First-principles data

| crystal | case | functional | remark | result |
|---|---|---|---|---|
| CO on the bare surface of amorphous InGaZnO₄ | coverage 0.86 per nm², intact | r2SCAN+rVV10 | one small patch, and a learned potential made the glass; a bond of the surface opens | Bader net charge on the adsorbed molecule or its fragments 0.20 e; vacuum level shift upon adsorption 0.50 eV |
| adsorbed SiH₂I₂ on clean RuAl(110) | coverage 1.00 per nm², reacted: split into SiH (on Ru), H (on Ru), I (on Ru) and I (on Al and Ru), 1 Si-H and 2 I-Si bonds opened | rev-vdW-DF2 | the same calculation in r2SCAN+rVV10 missed its lab check; other products may be lower | ΔE_ads, reactive, from the gas phase (exothermic < 0) -5.30 eV |